DFT results

* L12 CdPt3, neutral C_i center, 32 atoms/cell: LAK density of states within about 0.4 eV of the Fermi level 0.722 states/eV per atom
* Al3Cu4Ag3 (space group P3m1), Pt_Cu center (site 3 of 4), doped with 25% platinum: PBEsol density of states within about 0.4 eV of the Fermi level 0.304 states/eV per atom
* AgAuTa6 (space group Pm-3): PBEsol (remark: doubtful) density of states within about 0.4 eV of the Fermi level 1.090 states/eV per atom
* MnP-type PtSi, neutral V_Pt center, 32 atoms/cell: optB88-vdW density of states within about 0.4 eV of the Fermi level 0.244 states/eV per atom